Relaxed structures from a DFT study of interstitial O near the interface of amorphous HfO2 on monolayer WSe2

They can include metastable forms and reference structures, such as a clean host or a free molecule. Learned potentials proposed many of the starting structures, and made any amorphous part.

A periodic cell (H8Hf50O105Se32W16, charge -1, net moment 1 μB), relaxed in r2SCAN+rVV10:
211
Lattice="13.1978 0 0 0 11.4296 0 0 0 20.1295" pbc="T T T"
Se 8.746 6.514 1.544
Se 5.413 0.805 1.618
Se 8.763 0.789 1.557
Se 12.066 0.789 1.608
Se 0.496 3.646 1.616
Se 3.748 3.622 1.636
Se 7.077 3.644 1.552
Se 10.431 3.639 1.566
Se 2.12 6.52 1.633
Se 5.377 6.516 1.603
Se 12.071 6.497 1.605
Se 0.498 9.362 1.622
Se 7.094 9.38 1.578
Se 10.418 9.372 1.579
Se 2.124 0.779 1.658
Se 3.751 9.402 1.659
W 8.757 2.703 3.212
W 10.397 5.548 3.226
W 7.09 5.557 3.203
W 8.754 8.422 3.221
W 7.113 11.288 3.24
W 2.116 2.682 3.313
W 5.445 2.726 3.261
W 12.039 2.694 3.275
W 0.478 5.548 3.292
W 3.752 5.542 3.279
W 2.13 8.419 3.309
W 12.037 8.401 3.269
W 5.434 8.454 3.263
W 0.484 11.257 3.314
W 3.79 11.282 3.33
W 10.399 11.274 3.253
Se 5.495 0.845 4.935
Se 8.753 0.816 4.906
Se 3.777 3.643 4.947
Se 7.132 3.675 4.874
Se 10.372 3.66 4.909
Se 5.439 6.512 4.86
Se 8.735 6.505 4.864
Se 12.01 6.497 4.943
Se 7.124 9.378 4.902
Se 10.38 9.365 4.921
Se 2.126 0.782 4.995
Se 12.018 0.795 4.951
Se 0.463 3.652 4.967
Se 2.116 6.507 4.951
Se 0.47 9.344 4.967
Se 3.853 9.406 5.015
O 4.86 10.163 6.763
H 5.737 6.695 7.068
O 5.544 3.488 7.273
H 2.751 5.537 7.274
H 8.441 7.003 7.331
H 0.292 0.333 7.518
O 0.021 10.834 7.631
O 3.482 5.988 7.716
O 0.927 2.063 7.765
O 10.967 2.464 7.846
O 6.088 6.309 7.885
O 8.354 7.705 7.99
O 2.636 9.21 8.02
O 4.052 1.097 8.101
Hf 6.017 1.749 8.08
O 8.026 1.339 8.455
O 13.05 4.99 8.514
O 0.947 7.581 8.517
Hf 4.148 10.402 8.592
Hf 12.678 3.104 8.658
Hf 4.993 4.698 8.744
O 11.875 8.621 8.884
Hf 2.42 1.829 9.043
O 10.619 6.362 9.022
Hf 0.633 9.616 9.011
O 6.033 11.247 9.035
Hf 2.915 7.493 9.098
O 3.208 3.73 9.218
O 4.942 8.485 9.213
Hf 9.962 8.24 9.312
Hf 9.936 1.997 9.401
Hf 6.764 7.495 9.455
O 2.145 11.274 9.507
O 8.742 3.724 9.61
Hf 12.666 6.662 9.551
O 5.802 2.886 9.717
O 8.076 9.193 9.834
O 9.906 11.213 9.775
Hf 7.819 11.226 9.9
O 0.865 2.93 10.249
O 6.448 5.489 10.176
O 4.012 6.029 10.227
O 11.821 1.334 10.268
O 11.257 3.613 10.363
O 2.19 8.966 10.543
Hf 9.874 5.166 10.599
O 1.567 6.242 10.59
O 8.754 7.019 10.748
O 13.158 10.589 10.822
Hf 7.283 3.288 11.034
Hf 2.3 4.416 10.966
O 8.373 1.443 11.107
O 3.053 1.735 11.08
O 13.043 8.004 11.182
O 10.454 8.958 11.211
Hf 11.268 11.055 11.342
O 11.52 6.042 11.403
O 4.179 10.681 11.377
O 6.298 7.845 11.535
Hf 1.897 11.051 11.617
O 7.043 10.478 11.69
Hf 12.658 2.637 11.828
Hf 5.184 6.041 11.884
O 8.833 4.31 12.131
Hf 1.658 7.769 12.092
Hf 8.405 8.74 12.072
O 6.283 1.885 12.307
Hf 4.404 1.185 12.397
O 0.848 4.275 12.393
O 3.729 4.608 12.352
O 6.309 4.429 12.514
O 3.74 7.756 12.47
O 0.783 1.238 12.619
Hf 11.641 7.635 12.646
Hf 5.181 9.351 12.552
O 11.257 1.206 12.726
O 9.325 10.627 12.898
O 1.391 9.586 13.037
Hf 7.63 0.481 13.137
O 2.957 0.138 13.365
O 11.792 3.68 13.38
O 9.708 8.038 13.522
O 11.871 9.587 13.512
O 0.391 7.195 13.635
O 5.595 11.256 13.61
O 7.092 8.878 13.695
O 8.536 2.214 13.808
O 3.691 2.447 13.94
Hf 7.821 4.186 13.931
O 5.175 6.268 14.046
O 7.955 6.186 14.099
Hf 10.519 2.364 14.235
Hf 0.035 5.058 14.17
O 11.422 6.167 14.152
Hf 1.875 1.523 14.398
Hf 4.238 4.324 14.409
O 2.61 5.562 14.571
O 4.715 8.975 14.613
O 0.702 3.146 14.841
Hf 0.389 9.491 14.821
Hf 10.228 9.989 14.77
O 6.2 3.836 15.063
O 9.581 4.217 15.14
Hf 6.591 7.491 15.069
O 7.674 11.286 15.117
Hf 9.732 6.452 15.165
Hf 3.419 7.27 15.232
O 10.188 0.611 15.279
O 1.253 11.243 15.387
Hf 5.597 10.679 15.541
O 1.9 8.524 15.747
O 10.19 8.295 15.94
O 11.989 10.291 15.899
O 11.489 2.543 16.08
O 13.091 5.164 16.205
O 7.916 6.825 16.431
O 5.122 7.065 16.381
O 2.273 2.048 16.46
O 4.189 3.965 16.517
O 6.035 1.089 16.623
O 6.625 9.285 16.582
O 3.987 11.012 16.799
Hf 8.311 0.71 16.917
O 8.101 2.796 16.872
Hf 0.211 3.173 16.882
Hf 11.397 0.491 17.095
Hf 6.168 3.35 17.054
O 10.151 5.778 17.105
O 2.875 6.583 17.064
O 12.725 7.914 17.072
O 9.655 10.524 17.115
Hf 10.062 3.659 17.253
Hf 1.935 0.107 17.371
O 0.075 1.128 17.564
Hf 1.565 7.956 17.835
Hf 10.814 8.779 17.825
O 9.963 1.609 17.963
O 6.418 5.101 18.017
Hf 12.321 6.034 18.038
Hf 3.178 3.079 18.061
O 11.85 3.995 18.19
Hf 4.684 6.451 18.205
Hf 8.149 6.385 18.306
O 1.363 9.915 18.297
Hf 5.059 0.465 18.395
O 1.381 3.716 18.368
Hf 7.038 9.373 18.537
O 7.314 11.42 18.508
O 5.196 2.543 18.645
O 8.821 8.331 18.592
O 11.771 10.448 18.647
O 3.092 1.085 18.764
H 12.728 10.33 18.82
O 8.963 4.512 18.924
O 6.413 7.445 18.898
O 3.539 8.036 18.944
O 0.791 6.536 18.958
O 11.121 7.257 19.042
O 3.577 4.949 19.122
H 2.654 5.267 19.217
H 4.024 8.867 19.178
O 5.238 10.073 19.173
H 8.415 3.931 19.47

A periodic cell (H8Hf50O105Se32W16, charge -1, net moment 1 μB), relaxed in r2SCAN+rVV10:
211
Lattice="13.1978 0 0 0 11.4296 0 0 0 20.1295" pbc="T T T"
Se 11.928 0.614 1.539
Se 8.68 0.656 1.462
Se 6.957 3.454 1.53
Se 10.296 3.468 1.529
Se 11.908 6.304 1.52
Se 8.585 6.388 1.499
Se 0.315 9.154 1.543
Se 10.234 9.202 1.541
Se 2 0.548 1.636
Se 0.387 3.41 1.576
Se 3.641 3.375 1.63
Se 1.971 6.256 1.578
Se 5.223 6.304 1.562
Se 3.544 9.176 1.638
Se 6.894 9.277 1.616
Se 5.25 0.55 1.904
W 8.656 2.514 3.191
W 11.908 2.499 3.221
W 0.308 5.327 3.22
W 3.605 5.302 3.25
W 6.967 5.394 3.161
W 10.247 5.394 3.166
W 1.917 8.146 3.243
W 5.19 8.201 3.24
W 11.867 8.205 3.197
W 8.57 8.27 3.201
W 0.303 11.058 3.248
W 10.272 11.13 3.196
W 1.989 2.446 3.31
W 5.357 2.628 3.316
W 7.227 11.203 3.292
W 3.446 10.935 3.428
Se 5.294 6.283 4.842
Se 8.598 6.363 4.829
Se 11.888 0.609 4.902
Se 0.309 3.454 4.918
Se 10.268 3.515 4.852
Se 7.084 3.581 4.874
Se 1.925 6.242 4.897
Se 11.857 6.313 4.873
Se 0.273 9.129 4.9
Se 6.883 9.226 4.868
Se 10.231 9.192 4.863
Se 1.826 0.56 5
Se 8.813 0.689 4.979
Se 3.624 3.425 4.964
Se 3.513 8.965 4.962
Se 5.852 0.902 5.128
O 4.408 11.376 5.226
H 5.87 6.703 7.041
H 2.89 5.778 7.118
O 5.505 3.487 7.268
H 8.52 7.086 7.31
H 0.41 0.37 7.528
O 3.57 6.131 7.709
O 0.162 10.876 7.707
O 0.992 2.095 7.766
O 10.999 2.55 7.806
O 6.174 6.359 7.896
O 8.447 7.752 8.009
Hf 6.019 1.755 8.065
O 2.861 9.409 8.201
O 4.082 1.002 8.282
O 8.018 1.392 8.466
O 13.133 5.047 8.508
O 1.083 7.69 8.545
Hf 12.729 3.162 8.607
Hf 5.045 4.741 8.724
O 11.98 8.661 8.918
O 6.08 11.169 8.94
Hf 2.446 1.917 9.079
O 3.222 3.822 9.13
O 10.726 6.407 9.053
Hf 3.03 7.546 9.126
Hf 0.698 9.673 9.103
Hf 9.965 2.057 9.34
Hf 10.058 8.272 9.323
Hf 4.119 10.516 9.274
O 5.051 8.556 9.357
Hf 6.875 7.515 9.485
O 8.808 3.779 9.617
Hf 12.786 6.704 9.567
O 5.862 2.945 9.704
O 9.909 11.257 9.702
O 2.144 11.422 9.795
O 8.163 9.226 9.873
Hf 7.844 11.257 9.889
O 11.852 1.359 10.178
O 0.898 2.955 10.222
O 6.53 5.53 10.186
O 4.104 6.06 10.229
O 11.328 3.65 10.332
Hf 9.961 5.202 10.625
O 1.666 6.261 10.604
O 2.286 9.054 10.629
O 8.846 7.053 10.749
O 13.099 10.587 10.916
Hf 7.336 3.338 11.026
Hf 2.413 4.389 10.988
O 8.4 1.471 11.102
O 3.224 2.137 11.118
O 13.156 8.036 11.205
O 10.538 9.012 11.231
Hf 11.217 11.151 11.289
O 11.622 6.073 11.417
O 4.306 10.788 11.351
O 6.433 7.869 11.6
O 7.081 10.522 11.695
Hf 12.688 2.676 11.778
Hf 1.743 10.992 11.834
Hf 5.269 6.091 11.901
O 8.899 4.35 12.145
Hf 1.757 7.753 12.144
Hf 8.487 8.782 12.083
O 6.311 1.935 12.324
Hf 4.407 1.312 12.438
O 0.925 4.245 12.378
O 3.805 4.691 12.389
O 6.381 4.473 12.514
O 3.86 7.823 12.463
O 0.777 1.243 12.641
O 11.251 1.308 12.622
Hf 5.312 9.396 12.602
Hf 11.735 7.67 12.666
O 9.383 10.673 12.891
Hf 7.659 0.535 13.151
O 1.406 9.497 13.167
O 11.812 3.734 13.316
O 2.972 0.176 13.365
O 9.775 8.075 13.53
O 0.465 7.104 13.607
O 5.617 11.308 13.627
O 7.196 8.967 13.731
O 11.968 9.51 13.723
O 8.594 2.258 13.821
Hf 7.86 4.229 13.949
O 3.69 2.49 13.999
Hf 0.061 5.055 14.116
O 7.995 6.234 14.126
O 5.255 6.317 14.074
Hf 10.575 2.413 14.212
O 11.459 6.209 14.165
Hf 4.267 4.376 14.435
Hf 1.868 1.527 14.466
O 2.675 5.628 14.567
O 4.848 9.012 14.626
O 0.676 3.113 14.819
Hf 10.278 9.993 14.783
O 7.683 0.019 15.148
O 10.493 0.593 15.118
O 6.227 3.874 15.073
Hf 6.651 7.558 15.098
Hf 0.37 9.344 15.116
O 9.619 4.273 15.15
Hf 9.77 6.496 15.177
Hf 3.527 7.316 15.25
O 1.185 11.257 15.444
Hf 5.619 10.763 15.58
O 2.198 8.697 15.778
O 10.173 8.329 15.997
O 11.485 2.62 16.092
O 13.163 5.158 16.126
O 11.948 10.183 16.166
O 5.203 7.131 16.424
O 2.269 2.093 16.479
O 4.199 4.013 16.541
O 7.945 6.877 16.474
O 13.12 7.871 16.646
O 6.03 1.165 16.684
O 6.643 9.405 16.662
O 3.991 11.102 16.811
O 8.094 2.89 16.892
Hf 0.223 3.22 16.891
Hf 8.227 0.804 17.023
O 9.557 10.672 17
Hf 11.394 0.586 17.053
Hf 6.158 3.397 17.075
O 10.2 5.849 17.11
O 2.953 6.567 17.051
Hf 10.086 3.747 17.255
Hf 1.904 0.145 17.404
O 0.056 1.186 17.591
Hf 12.394 6.172 17.823
Hf 1.704 7.998 17.815
O 9.942 1.676 17.934
Hf 10.611 9.003 17.868
O 6.433 5.142 18.049
Hf 3.172 3.127 18.094
O 11.895 4.133 18.138
Hf 4.703 6.451 18.227
O 1.364 9.938 18.282
Hf 5.014 0.527 18.448
O 1.382 3.773 18.376
Hf 8.11 6.434 18.353
O 7.259 0.06 18.606
O 5.186 2.597 18.675
O 8.789 8.424 18.656
Hf 6.954 9.435 18.652
O 3.063 1.14 18.794
O 11.349 7.526 18.839
O 11.533 10.657 18.752
O 8.986 4.59 18.923
O 0.792 6.619 18.862
O 6.405 7.483 18.933
O 3.599 8.055 18.935
H 12.432 10.536 19.096
O 3.588 4.963 19.156
H 4.068 8.894 19.194
O 5.152 10.119 19.202
H 2.673 5.287 19.286
H 8.489 4.004 19.511

A periodic cell (H8Hf50O105Se32W16, charge -1, net moment 1 μB), relaxed in r2SCAN+rVV10:
211
Lattice="13.1978 0 0 0 11.4296 0 0 0 20.1295" pbc="T T T"
Se 0.405 3.474 1.533
Se 7.042 3.471 1.476
Se 10.36 3.476 1.522
Se 5.323 6.347 1.54
Se 8.682 6.404 1.504
Se 11.987 6.367 1.548
Se 8.68 0.609 1.557
Se 12.016 0.61 1.597
Se 3.685 3.465 1.587
Se 2.048 6.361 1.595
Se 0.444 9.214 1.622
Se 10.348 9.226 1.578
Se 7.01 9.253 1.593
Se 2.125 0.595 1.71
Se 5.297 0.651 1.692
Se 3.685 9.247 1.751
W 7.051 5.37 3.136
W 8.694 2.542 3.178
W 11.972 2.534 3.228
W 5.419 2.653 3.236
W 0.374 5.36 3.217
W 3.696 5.375 3.223
W 10.326 5.402 3.172
W 8.674 8.284 3.219
W 10.336 11.123 3.246
W 2.021 2.592 3.26
W 2.039 8.206 3.332
W 5.374 8.207 3.266
W 11.978 8.248 3.253
W 0.42 11.098 3.325
W 7.043 11.155 3.278
W 3.752 11.074 3.46
Se 5.434 6.245 4.829
Se 8.671 6.345 4.823
Se 8.706 0.678 4.907
Se 11.95 0.656 4.939
Se 0.359 3.504 4.925
Se 3.694 3.506 4.897
Se 7.114 3.532 4.856
Se 10.31 3.515 4.854
Se 1.99 6.24 4.905
Se 11.934 6.329 4.892
Se 7.016 9.219 4.913
Se 10.315 9.208 4.91
Se 2.022 0.734 4.965
Se 5.492 0.828 4.98
Se 0.402 9.189 4.979
Se 3.735 8.598 5.213
O 3.823 10.313 5.445
H 5.833 6.662 7.046
H 2.861 5.756 7.11
O 5.446 3.464 7.249
H 8.485 7.044 7.305
H 0.375 0.367 7.521
O 3.529 6.094 7.724
O 0.124 10.879 7.722
O 0.948 2.101 7.772
O 10.977 2.519 7.822
O 6.135 6.316 7.9
Hf 5.974 1.724 8.015
O 8.399 7.723 7.99
O 2.804 9.393 8.208
O 4.033 0.99 8.281
O 7.977 1.363 8.441
O 13.099 5.048 8.506
Hf 12.689 3.17 8.622
O 1.041 7.676 8.551
Hf 4.999 4.704 8.726
O 11.938 8.651 8.911
O 6.037 11.144 8.902
O 10.68 6.401 9.031
Hf 2.401 1.904 9.081
O 3.173 3.808 9.148
Hf 2.992 7.527 9.123
Hf 0.658 9.664 9.107
Hf 9.916 2.026 9.341
Hf 10.009 8.269 9.3
O 5.009 8.541 9.331
Hf 4.081 10.5 9.258
Hf 6.83 7.485 9.475
O 8.769 3.753 9.597
Hf 12.734 6.703 9.564
O 5.828 2.898 9.669
O 9.863 11.216 9.706
O 8.106 9.203 9.844
O 2.1 11.412 9.799
Hf 7.798 11.235 9.864
O 0.84 2.926 10.239
O 6.496 5.476 10.192
O 4.088 6.062 10.218
O 11.755 1.342 10.256
O 11.294 3.647 10.335
Hf 9.915 5.19 10.595
O 1.641 6.253 10.611
O 2.24 9.052 10.637
O 8.787 7.036 10.72
O 13.048 10.581 10.926
Hf 7.284 3.329 11.004
Hf 2.356 4.369 11.002
O 8.37 1.455 11.08
O 3.176 2.127 11.122
O 13.115 8.026 11.202
O 10.484 8.984 11.213
O 4.288 10.775 11.333
Hf 11.154 11.115 11.33
O 11.562 6.074 11.402
O 6.383 7.848 11.579
O 7.054 10.502 11.679
Hf 12.63 2.652 11.804
Hf 1.69 10.994 11.828
Hf 5.227 6.072 11.899
O 8.841 4.351 12.113
Hf 1.716 7.745 12.14
Hf 8.439 8.751 12.062
O 6.275 1.908 12.284
Hf 4.375 1.287 12.417
O 0.867 4.242 12.384
O 3.745 4.696 12.393
O 6.314 4.436 12.522
O 3.816 7.814 12.457
Hf 5.268 9.375 12.598
O 0.749 1.246 12.657
O 11.241 1.25 12.722
Hf 11.687 7.661 12.661
O 9.359 10.669 12.872
Hf 7.627 0.523 13.118
O 1.351 9.5 13.172
O 11.772 3.715 13.34
O 2.94 0.162 13.352
O 9.726 8.049 13.499
O 0.431 7.094 13.609
O 5.593 11.297 13.62
O 7.138 8.939 13.704
O 11.897 9.525 13.681
O 8.544 2.252 13.788
Hf 7.835 4.227 13.926
O 3.681 2.476 13.985
Hf 0.022 5.05 14.131
O 7.963 6.229 14.098
O 5.22 6.312 14.071
Hf 10.52 2.406 14.243
O 11.428 6.198 14.154
Hf 4.27 4.359 14.432
Hf 1.864 1.531 14.463
O 2.67 5.598 14.608
O 4.789 9.002 14.63
O 0.678 3.128 14.833
Hf 10.213 10.037 14.784
O 6.229 3.879 15.078
O 9.592 4.26 15.133
Hf 6.626 7.543 15.095
Hf 0.324 9.397 15.073
O 7.697 11.357 15.106
Hf 9.738 6.495 15.156
O 10.241 0.652 15.27
Hf 3.49 7.291 15.275
O 1.203 11.244 15.445
Hf 5.619 10.737 15.566
O 2.056 8.601 15.786
O 10.15 8.349 15.938
O 11.916 10.299 16.047
O 11.492 2.606 16.093
O 13.143 5.19 16.151
O 7.94 6.845 16.446
O 5.187 7.111 16.425
O 2.275 2.084 16.476
O 4.212 3.979 16.529
O 6.056 1.135 16.64
O 6.668 9.359 16.608
O 12.892 8.011 16.815
O 3.998 11.073 16.811
Hf 8.287 0.781 16.94
O 8.116 2.865 16.865
Hf 0.232 3.222 16.895
Hf 11.389 0.586 17.125
Hf 6.186 3.406 17.08
O 10.205 5.837 17.082
O 2.946 6.594 17.098
O 9.596 10.612 17.13
Hf 10.082 3.731 17.256
Hf 1.935 0.153 17.41
O 0.071 1.195 17.597
Hf 1.672 8.014 17.847
Hf 10.79 8.921 17.792
Hf 12.364 6.127 17.9
O 9.952 1.687 17.98
Hf 3.201 3.123 18.091
O 6.438 5.148 18.051
O 11.89 4.099 18.162
Hf 8.16 6.445 18.336
Hf 4.729 6.495 18.256
O 1.369 9.959 18.309
Hf 5.068 0.508 18.431
O 1.409 3.787 18.36
O 7.303 0.068 18.544
O 8.863 8.388 18.591
Hf 7.071 9.445 18.577
O 5.22 2.583 18.659
O 11.693 10.57 18.711
O 3.101 1.136 18.787
O 8.998 4.581 18.914
O 0.788 6.62 18.883
O 11.261 7.418 18.919
O 6.457 7.508 18.912
O 3.585 8.095 18.952
H 12.622 10.463 18.985
O 3.624 4.973 19.138
H 4.072 8.924 19.21
O 5.249 10.1 19.167
H 2.707 5.292 19.262
H 8.495 4.003 19.505

A periodic cell (H8Hf50O105Se32W16), relaxed in r2SCAN+rVV10:
211
Lattice="13.1978 0 0 0 11.4296 0 0 0 20.1295" pbc="T T T"
Se 8.701 6.157 1.539
Se 8.676 0.399 1.634
Se 12.011 0.408 1.622
Se 0.478 3.233 1.608
Se 10.347 3.235 1.574
Se 2.089 6.125 1.609
Se 5.351 6.132 1.611
Se 12.014 6.125 1.553
Se 0.452 9.01 1.604
Se 7.048 9.019 1.612
Se 10.371 9.026 1.582
Se 2.113 0.399 1.688
Se 3.789 3.209 1.738
Se 6.988 3.236 1.68
Se 3.723 9.038 1.673
Se 5.386 0.472 1.903
W 0.423 5.165 3.242
W 7.075 5.221 3.237
W 10.36 5.174 3.202
W 8.732 8.035 3.226
W 11.998 8.028 3.242
W 8.712 2.316 3.287
W 11.995 2.316 3.265
W 3.703 5.179 3.298
W 2.067 8.02 3.282
W 5.392 8.045 3.271
W 0.442 10.891 3.323
W 10.349 10.906 3.288
W 2.081 2.294 3.354
W 3.685 10.846 3.424
W 7.108 10.824 3.373
W 5.426 2.407 3.538
Se 0.397 3.298 4.948
Se 10.364 3.305 4.91
Se 2.02 6.119 4.926
Se 5.397 6.127 4.888
Se 8.751 6.142 4.88
Se 11.976 6.122 4.903
Se 10.367 8.979 4.924
Se 8.727 0.431 4.996
Se 11.98 0.433 4.963
Se 3.643 3.353 5.026
Se 7.203 3.428 4.953
Se 3.687 8.86 5.003
Se 7.127 8.857 4.957
Se 0.413 8.965 4.957
Se 2.046 0.409 5.054
Se 5.414 11.174 5.284
O 5.607 1.471 5.685
H 5.739 6.82 7.079
O 5.468 3.673 7.231
H 2.742 5.781 7.281
H 8.496 7.046 7.357
H 0.369 0.456 7.549
O 3.499 6.213 7.701
O 0.129 10.95 7.682
O 0.934 2.172 7.777
O 10.98 2.6 7.809
Hf 5.95 1.857 7.885
O 6.082 6.461 7.908
O 8.397 7.776 7.983
O 4.013 1.108 8.227
O 2.817 9.507 8.177
O 7.96 1.468 8.381
O 13.097 5.131 8.491
O 1.042 7.773 8.549
Hf 12.677 3.253 8.633
Hf 4.986 4.82 8.745
O 6.019 11.269 8.839
O 11.932 8.739 8.897
O 10.675 6.49 9.015
Hf 2.403 2.007 9.076
O 3.146 3.93 9.142
Hf 3.001 7.653 9.122
Hf 0.642 9.752 9.097
Hf 4.086 10.619 9.24
Hf 9.892 2.115 9.319
Hf 9.999 8.356 9.29
O 5.006 8.673 9.329
Hf 6.819 7.59 9.478
O 5.804 2.998 9.625
O 8.759 3.848 9.566
Hf 12.728 6.788 9.555
O 9.842 11.307 9.68
O 2.096 0.082 9.783
O 8.091 9.3 9.806
Hf 7.77 11.339 9.816
O 11.733 1.433 10.248
O 0.828 3.011 10.245
O 6.497 5.565 10.183
O 4.099 6.211 10.213
O 11.284 3.738 10.326
Hf 9.898 5.276 10.578
O 1.633 6.336 10.611
O 2.227 9.143 10.622
O 8.778 7.133 10.709
O 13.035 10.673 10.905
O 8.351 1.546 11.036
Hf 7.251 3.416 10.957
Hf 2.325 4.451 11.011
O 3.17 2.221 11.109
O 13.101 8.11 11.196
O 10.473 9.072 11.198
O 4.287 10.872 11.312
Hf 11.134 11.2 11.31
O 11.55 6.157 11.385
O 6.371 7.937 11.568
O 7.049 10.59 11.647
Hf 12.61 2.735 11.806
Hf 1.677 11.089 11.808
Hf 5.222 6.157 11.893
Hf 8.432 8.848 12.047
O 8.829 4.423 12.086
Hf 1.701 7.829 12.129
O 6.271 1.991 12.264
Hf 4.373 1.371 12.396
O 0.847 4.327 12.393
O 3.737 4.782 12.377
O 6.302 4.513 12.503
O 3.798 7.904 12.455
Hf 5.251 9.457 12.576
O 0.74 1.332 12.653
O 11.233 1.321 12.719
Hf 11.671 7.735 12.652
O 9.354 10.748 12.856
Hf 7.623 0.599 13.091
O 1.339 9.593 13.156
O 2.936 0.242 13.33
O 11.771 3.781 13.36
O 9.709 8.13 13.492
O 0.424 7.187 13.616
O 5.589 11.376 13.598
O 7.119 9.018 13.687
O 11.885 9.597 13.662
O 8.546 2.314 13.772
Hf 7.833 4.288 13.891
O 3.674 2.553 13.971
Hf 0.02 5.129 14.148
O 7.961 6.289 14.081
O 11.423 6.269 14.147
O 5.209 6.382 14.054
Hf 10.516 2.464 14.247
Hf 4.268 4.428 14.417
Hf 1.864 1.602 14.454
O 2.66 5.662 14.598
O 4.773 9.07 14.614
O 0.691 3.207 14.848
Hf 10.205 10.092 14.778
Hf 0.326 9.47 15.033
O 6.227 3.93 15.054
O 9.587 4.318 15.128
Hf 6.619 7.603 15.067
O 7.704 11.396 15.081
Hf 9.73 6.546 15.152
O 10.217 0.712 15.287
Hf 3.475 7.354 15.264
O 1.215 11.301 15.43
Hf 5.63 10.788 15.53
O 2.021 8.64 15.791
O 10.158 8.396 15.928
O 11.925 10.36 16.019
O 11.499 2.652 16.096
O 13.125 5.255 16.174
O 7.927 6.905 16.425
O 5.177 7.161 16.401
O 2.291 2.124 16.471
O 4.218 4.043 16.526
O 6.064 1.18 16.608
O 6.664 9.395 16.577
O 4.013 11.106 16.799
Hf 8.308 0.813 16.91
O 8.128 2.896 16.851
Hf 0.232 3.279 16.901
O 12.846 8.063 16.88
Hf 6.193 3.427 17.043
Hf 11.398 0.625 17.127
O 10.166 5.885 17.102
O 2.933 6.631 17.088
O 9.615 10.638 17.13
Hf 10.083 3.767 17.253
Hf 1.939 0.195 17.399
O 0.083 1.24 17.595
Hf 10.82 8.94 17.782
Hf 12.362 6.169 17.946
Hf 1.665 8.054 17.85
O 9.959 1.722 17.983
O 6.452 5.171 18.02
Hf 3.214 3.155 18.077
O 11.886 4.14 18.176
Hf 4.731 6.502 18.214
Hf 8.168 6.462 18.298
O 1.386 10.003 18.323
Hf 5.078 0.531 18.391
O 1.423 3.826 18.365
O 7.308 0.084 18.504
Hf 7.074 9.458 18.529
O 5.234 2.601 18.639
O 8.857 8.406 18.594
O 11.726 10.591 18.696
O 3.112 1.165 18.784
O 8.994 4.591 18.922
O 0.795 6.667 18.915
O 6.443 7.524 18.896
O 3.605 8.119 18.928
H 12.668 10.475 18.924
O 11.247 7.448 18.963
O 3.653 4.978 19.17
H 4.103 8.945 19.171
O 5.275 10.147 19.2
H 2.734 5.297 19.28
H 8.464 3.993 19.464
